First-principles data

Task: estimate the CHGNet 0.3.0 (machine-learned potential) result for thiospinel nickel cobalt sulfide.
Answer: cell volume per atom 14.5 Å3/atom

Q: What does HSE06@PBE give for ClCs₃I₃Rb [No. 166] (biaxial ε_∥ = +2%, (101̄0) plane)?
A: The theoretical minimum direct band gap is 4.640 eV.

Q: What does rVV10 give for GST124 (GeSb₂Te₄) [No. 166]?
A: The density of states within about 0.2 eV of the Fermi energy is 0.295 states/eV per atom and the relative total energy (I4̄m2 phase taken as zero) is -1.46 meV/atom.

Task: estimate the DFT-PBEsol result for hexagonal close-packed tantalum.
Answer: crystallographic density D_x 16.57 g/cm^3, average nearest-neighbor distance 2.870 angstrom, lattice constant a 2.870 angstrom, lattice constant c 5.086 angstrom and mean bond length between the Ta site and its 12 nearest neighbours 2.952 angstrom
Experimentally, Ta (Im-3m) has a density of 16.6 g/cm³ (bulk).

Task: estimate the DFT (LDA) result for magnesium tin nitride (MgSnN₂) [No. 156] (remark: doubtful).
Answer: elastic constant C44 55.58 GPa, ν (Hill average) 0.279, speed of sound (longitudinal, polycrystalline) 6.420 km s⁻¹, transverse elastic wave velocity in the polycrystal 3.554 km s⁻¹ and Debye temperature (elastic) 492.9 K

Q: What does PBE+D3(BJ) give for 3R-molybdenum disulphide [No. 160] (biaxial ε_∥ = -1.5%, (0001) plane)?
A: The lattice constant a is 3.105 angstrom, the lattice constant c is 18.11 angstrom, the crystallographic density D_x is 5.276 g/cm^3, the average nearest-neighbor distance is 2.389 angstrom, the distance from molybdenum to the closest atom in its first coordination shell is 2.389 angstrom and the d_max from Mo to its first coordination shell is 2.390 angstrom.
In experiments on unstrained MoS2 (3R, R3m), the density is 5.0098 g/cm³ (single crystal). In experiments on unstrained MoS2 (3R-MoS2 type, R3m), a = 3.166 Å.

Task: estimate the PET-MAD-S 1.6 (machine-learned potential) result for magnesium silicon arsenide (MgSiAs₂) [No. 166].
Answer: cell volume per atom 18.8 Å3/atom

Q: What does SevenNet-0 (machine-learned potential) give for CoLi₂Mn₃O₈ [No. 160] (biaxial ε_∥ = -1%, (0001) plane)?
A: The elastic strain energy is 1.519 meV/atom and the half-trace of the in-plane stress tensor (compression negative) is -2.433 GPa.